compound; system; method; shortest bond from adsorbate Hf to surface Mo [Å]
Hf(OEt)4 adsorbed on bare Mo(110); coverage 0.65 per nm², intact; rev-vdW-DF2; 2.79